PBEsol gives a neutral Pd vacancy in MnPdO4 (P21/c) (36-atom cell) (remark: doubtful: it relaxed to a cell whose proportions differ from the given one's by over 8%) a net μ_spin per cell of 1.474 μ_B and a maximum local spin moment of 2.183 μ_B.
PBEsol predicts that a neutral B monovacancy in sodium orthothioborate (C2/c) (28 atoms/cell) (remark: doubtful) has a net μ_spin per cell of 0.500 μ_B and a maximum local spin moment of 0.177 μ_B.
PBEsol+SOC predicts that a neutral C monovacancy in potassium silver carbonate (Pcca) (24 atoms/cell) has a net μ_spin per cell of 1.999 μ_B, a maximum local spin moment of 0.930 μ_B and a largest magnitude of the atomic orbital moment μL of 0.006 μ_B.
DD-RSH-CAM predicts that Co substituting for Al in AgAlTe2 (I-42d) (1 in 8) has a net μ_spin per cell of 2 μ_B and a maximum local spin moment of 2.712 μ_B.
vdW-DF predicts that Al substituting for Sn in SnB₂O₃F₂ (P31m) (substitution level 1/8) has a net μ_spin per cell of 1 μ_B and a maximum local spin moment of 0.727 μ_B.
SOGGA11 gives Pb substituting for Ag in ZnAgRbSe₂ (C2/m) (substitution level 1/6) (remark: doubtful: the moment doesn't fit the electron count, so bands are partly filled on this k-mesh) a net μ_spin per cell of 0.695 μ_B and a maximum local spin moment of 0.147 μ_B.
MS1 gives Pd substituting for Sb (3-fold site) in stibnite (antimony trisulfide) (substitution level 1/16) (remark: doubtful: the moment doesn't fit the electron count, so bands are partly filled on this k-mesh) a net μ_spin per cell of 0.815 μ_B and a maximum local spin moment of 0.079 μ_B.
PBEsol predicts that Zn substituting for Li in Li3TaO4 (I-43m) (1 in 12) has a net μ_spin per cell of 0.999 μ_B and a maximum local spin moment of 0.362 μ_B.
PBEsol gives Pd substituting for Sc (site 3 of 3) in B-type scandium oxide (C2/m) (substitution level 1/12) a net μ_spin per cell of 1 μ_B and a maximum local spin moment of 0.508 μ_B.
PBEsol predicts that Se substituting for In in tetragonal silver indium sulfide (substitution level 1/8) (remark: doubtful) has a net μ_spin per cell of 0.333 μ_B and a maximum local spin moment of 0.067 μ_B.
r2SCAN+D3(BJ)-ATM predicts that Se substituting for I in Ac₃O₄I (P4/mmm) (substitution level 1/4) has a net μ_spin per cell of 1 μ_B and a maximum local spin moment of 0.397 μ_B.
vdW-DF2 gives a neutral Ni-on-Co antisite in Rb2Co2NiS4 (Fmmm) (36-atom cell) a net μ_spin per cell of 7.001 μ_B and a maximum local spin moment of 0.900 μ_B.
OFR2 predicts that C substituting for N (next to 4 Sc and 2 Y) in InSc₆YN₈ (C2/m) (substitution level 1/16) (remark: doubtful: the moment doesn't fit the electron count, so bands are partly filled on this k-mesh) has a net μ_spin per cell of 0.722 μ_B and a maximum local spin moment of 0.259 μ_B.
PBEsol gives a neutral Cd monovacancy in cubic perovskite cesium cadmium chloride (40 atoms/cell) (remark: doubtful: the moment doesn't fit the electron count, so bands are partly filled on this k-mesh) a net μ_spin per cell of 0.739 μ_B and a maximum local spin moment of 0.052 μ_B.
HSE06 gives a neutral Fe monovacancy in Cu₃Fe₄LuO₁₂ (Im3̄) (40 atoms/cell) (remark: doubtful) a net μ_spin per cell of 20.25 μ_B and a maximum local spin moment of 4.056 μ_B.
r2SCAN+D3(BJ) gives S substituting for Cl (2-fold site) in TaOCl₂Br (C2/m) (substitution level 1/12) a net μ_spin per cell of 1 μ_B and a maximum local spin moment of 0.714 μ_B.